Simulation summary

When TiCl4 adsorbed on a full inhibitor layer of butanethiol (bound by BuSH → C4H9S* + ½ H2; 5.6 per nm²) on clean TiN(100) (in-plane cell area 1.78 nm²) is calculated with transition-state theory on optB88-vdW//r²SCAN+rVV10 (remark: not checked against measurements; the reference layer relaxed to a lower form; with estimated vibrations), the log10 k_des (k_des in s⁻¹) for desorption of the intact molecule at 150 °C is 11.7 and the log10 k_des (k_des in s⁻¹) for desorption of the intact molecule at 250 °C is 12.6.
When (cyclopentadienyl)tris(dimethylamido)hafnium adsorbed on a full inhibitor layer of 1-hexyne (bound by BuCCH → C6H9* + ½ H2; 6.1 per nm²) on bare Cu(111) surface (in-plane cell area 1.48 nm²) is calculated with transition-state theory on optB88-vdW//r²SCAN+rVV10 (remark: not checked against measurements; with estimated vibrations), the log10 k_des (k_des in s⁻¹) for desorption of the intact molecule at 150 °C is 12.6.
We ran transition-state theory on rev-vdW-DF2//r²SCAN+rVV10 on (diisopropylamino)silane adsorbed on a full inhibitor layer of butanethiol (bound by BuSH → C4H9S* + ½ H2; 5.7 per nm²), less one molecule per cell, on bare Ru(0001) surface (in-plane cell area 1.57 nm²) (remark: not checked against measurements; with estimated vibrations) and found that its log10 k_des (k_des in s⁻¹) for desorption of the intact molecule at 150 °C is 12.9.
When MoCl5 adsorbed on a full inhibitor layer of acetic acid (bound by AcOH + OH* → C2H3O2* + H2O; 0.7 per nm²) on methylated amorphous SiO2 (a model of SiOCH), with 2.8 Si-CH3 and 1.4 OH per nm² (1.45 nm² cell) is calculated with transition-state theory on optB88-vdW//r²SCAN+rVV10 (remark: not checked against measurements; one patch of a glass that a learned potential made; the slab may have a lower form; with estimated vibrations), the log10 k_des (k_des in s⁻¹) for desorption of the intact molecule at 250 °C is 11.6 and the log10 k_des (k_des in s⁻¹) for desorption of the intact molecule at 400 °C is 12.8.
We ran transition-state theory on rev-vdW-DF2//r²SCAN+rVV10 on (cyclopentadienyl)trimethoxohafnium adsorbed on a full inhibitor layer of (dimethylamino)trimethylsilane (bound by SiMe3(NMe2) → SiC5H14N* + ½ H2; 2.0 per nm²) on bare W(110) (1.48 nm² cell) (remark: not checked against measurements; with estimated vibrations) and found that its log10 k_des (k_des in s⁻¹) for desorption of the intact molecule at 150 °C is 12.6.
When MoCl5 adsorbed on a full inhibitor layer of trichloro(propyl)silane (bound by Si(nPr)Cl3 + H* → SiC3H7Cl2* + HCl; 2.6 per nm²), less one molecule per cell, on amorphous Si3N4 with 4.3×10¹⁴ cm⁻² NH2 and 4.3×10¹⁴ cm⁻² NH (in-plane cell area 1.16 nm²) is calculated with transition-state theory on HSE06-D3(BJ)//r²SCAN+rVV10 (remark: not checked against measurements; one patch of a glass that a learned potential made; the slab has a lower form; with estimated vibrations), the log10 k_des (k_des in s⁻¹) for desorption of the intact molecule at 250 °C is 10.0 and the log10 k_des (k_des in s⁻¹) for desorption of the intact molecule at 400 °C is 12.0.
When GaCl3 adsorbed on a full inhibitor layer of butanethiol (bound by BuSH → C4H9S* + ½ H2; 5.9 per nm²) on bare Mo(110) surface (in-plane cell area 1.54 nm²) is calculated with transition-state theory on optB88-vdW//r²SCAN+rVV10 (remark: not checked against measurements; with estimated vibrations), the log10 k_des (k_des in s⁻¹) for desorption of the intact molecule at 150 °C is 11.6, the log10 k_des (k_des in s⁻¹) for desorption of the intact molecule at 250 °C is 12.5 and the log10 k_des (k_des in s⁻¹) for desorption of the intact molecule at 350 °C is 13.1.
We ran transition-state theory on rev-vdW-DF2//r²SCAN+rVV10 on H2 adsorbed on amorphous Al2O3 with 7.2 OH per nm², carrying the product of MoCl5 → MoCl4* + Cl* (with one of the surface's O pulled off it and onto the Mo in the product's settled form, so that the unit has no bond to the surface) (in-plane cell area 1.11 nm²) (remark: not checked against measurements; one patch of a glass that a learned potential made; the precursor's own reaction is doubtful; the slab has a lower form) and found that its log10 k_des (k_des in s⁻¹) for desorption of the intact molecule at 150 °C is 12.3, its log10 k_des (k_des in s⁻¹) for desorption of the intact molecule at 250 °C is 12.2, its log10 k_des (k_des in s⁻¹) for desorption of the intact molecule at 350 °C is 12.2 and its log10 k_des (k_des in s⁻¹) for desorption of the intact molecule at 450 °C is 12.1.